{"formula": "UCo6Ge6", "sg": "P6/mmm", "case": "+0.8% uniaxial strain along [11-20]", "xc": "PBEsol", "⟨ε⊥⟩ [%]": -0.184}
{"formula": "tetragonal Zr₂RuGe₂", "sg": "P4/mbm, no. 127", "case": "+0.5% [110] uniaxial strain", "xc": "r²SCAN", "⟨ε⊥⟩ [%]": -0.132}
{"formula": "TiWN2", "sg": "P3m1", "case": "+0.8% uniaxial strain along [1-100]", "xc": "PBEsol", "⟨ε⊥⟩ [%]": -0.286}
{"formula": "Mn4Si7", "sg": "P-4c2", "case": "+1.6% uniaxial strain along [001]", "xc": "r²SCAN", "⟨ε⊥⟩ [%]": -0.299}
{"formula": "hexagonal YTeF", "sg": "P6₃/mmc, no. 194", "case": "+1.2% [112̄0] uniaxial strain", "xc": "HSE06", "⟨ε⊥⟩ [%]": -0.365}
{"formula": "rhombohedral Zn₃In₂Se₆", "sg": "R3, no. 146", "case": "+1.5% [112̄0] uniaxial strain", "xc": "HSE06", "⟨ε⊥⟩ [%]": -0.421}
{"formula": "hexagonal chromium titanium aluminum carbide", "sg": "P6₃/mmc, no. 194", "case": "-2% [0001] uniaxial strain", "xc": "PBEsol", "⟨ε⊥⟩ [%]": 0.663}
{"formula": "rhombohedral GdCuSTe", "sg": "R3̄m, no. 166", "case": "-0.5% [0001] uniaxial strain", "xc": "PBEsol", "⟨ε⊥⟩ [%]": 0.150}
{"formula": "rhombohedral Co₂Cu₅Al", "sg": "R3̄m, no. 166", "case": "-1.5% [0001] uniaxial strain", "xc": "PBEsol", "⟨ε⊥⟩ [%]": 0.366}
{"formula": "rhombohedral RbSmO₂", "sg": "R3̄m, no. 166", "case": "+1.5% [0001] uniaxial strain", "xc": "PBEsol", "⟨ε⊥⟩ [%]": -0.265}
{"formula": "tetragonal Nb₂CoCu", "sg": "I4/mmm, no. 139", "case": "+3% [110] uniaxial strain", "xc": "r²SCAN", "⟨ε⊥⟩ [%]": -0.924}
{"formula": "51R-SiC", "sg": "R3m", "case": "+3.6% uniaxial strain along [0001]", "xc": "r²SCAN", "⟨ε⊥⟩ [%]": -0.229}
{"formula": "trigonal YLuAl₂O₆", "sg": "P3̄m1, no. 164", "case": "-1% [11̄00] uniaxial strain", "xc": "r²SCAN", "⟨ε⊥⟩ [%]": 0.319}
{"formula": "trigonal Sn₂PtS₃Se₃", "sg": "P3m1, no. 156", "case": "+0.5% [11̄00] uniaxial strain", "xc": "HSE06+D3", "⟨ε⊥⟩ [%]": -0.163}
{"formula": "tetragonal RhAu₈", "sg": "I4/mmm, no. 139", "case": "+3% [001] uniaxial strain", "xc": "r²SCAN", "⟨ε⊥⟩ [%]": -1.252}
{"formula": "trigonal La₂Y₃LuO₉", "sg": "P3m1, no. 156", "case": "-1.2% [0001] uniaxial strain", "xc": "r²SCAN", "⟨ε⊥⟩ [%]": 0.315}
{"formula": "trigonal silicon diselenide", "sg": "P3̄m1, no. 164", "case": "-2% [112̄0] uniaxial strain", "xc": "HSE06+D3", "⟨ε⊥⟩ [%]": 0.403}
{"formula": "rhombohedral In₃Te₄", "sg": "R3̄m, no. 166", "case": "+1.6% [11̄00] uniaxial strain", "xc": "r2SCAN+D3(BJ)", "⟨ε⊥⟩ [%]": -0.479}
{"formula": "tetragonal UGeSe", "sg": "I4/mmm, no. 139", "case": "+1.5% [001] uniaxial strain", "xc": "PBEsol", "⟨ε⊥⟩ [%]": -0.265}
{"formula": "rhombohedral VHfCN", "sg": "R3m, no. 160", "case": "+0.75% [11̄00] uniaxial strain", "xc": "r²SCAN", "⟨ε⊥⟩ [%]": -0.170}
{"formula": "rhombohedral HgIn₄Sb₄Se", "sg": "R3m, no. 160", "case": "+1.6% [112̄0] uniaxial strain", "xc": "r²SCAN", "⟨ε⊥⟩ [%]": -0.461}
{"formula": "kesterite Cu₂ZnGeTe₄", "case": "+1.5% [001] uniaxial strain", "xc": "r²SCAN", "⟨ε⊥⟩ [%]": -0.518}
{"formula": "trigonal Ga₆TeSe₂S₃", "sg": "P3m1, no. 156", "case": "+1% [11̄00] uniaxial strain", "xc": "HSE06+D3", "⟨ε⊥⟩ [%]": -0.295}
{"formula": "EuGe2-type barium disilicide", "case": "+1.6% [112̄0] uniaxial strain", "xc": "r²SCAN", "⟨ε⊥⟩ [%]": -0.431}